Simulation summary

tetragonal V2YLaO8 (space group I-4m2), sheared by +2.25% between the [110] and [001] axes
functional: PET-MAD-S 1.6 (machine-learned potential)
energy relative to the unstrained cell: 0.872 meV/atom
shear stress: 0.875 GPa